formula & space group & system & functional & average DOS within approximately ±0.2 eV of the Fermi level [states/eV per atom] \\
\hline
TiZrNTe$_2$ & R3m & 2D sheet, 1L & PBE+D3(BJ) & 0.405 \\